## tetragonal yttrium pyrogermanate, (001) slab
r2SCAN+rVV10 results
VBM depth below vacuum: 5.96 eV

## Tl4CaTe3 in I4/mcm, (001) surface
r2SCAN+rVV10 results
VBM depth below vacuum: 4.62 eV

## germanium oxide (GeO2) in #60, (110) slab
r2SCAN results
VBM depth below vacuum: 7.78 eV

## GdAuTi2O6 in Pmc21, (210) surface
r2SCAN results
VBM depth below vacuum: 6.07 eV

## LaYSn2O7 in #74, (010) slab
r2SCAN results
VBM depth below vacuum: 5.56 eV

## magnesium antimonide (Mg3Sb2) in #142, (112) slab
r2SCAN results
VBM depth below vacuum: 4.40 eV
expt.: Mg3Sb2 (P-3m1): ionisation energy 3.8 eV (photoemission threshold)

## FER-type zeolite silicon dioxide in #71, (001) slab
r2SCAN results
VBM depth below vacuum: 5.75 eV
expt.: SiO2 (amorphous): ionisation energy 9.4 eV

## Ca3Mg2Cu2Sb4 in #164, (0001) slab
r2SCAN results
VBM depth below vacuum: 2.86 eV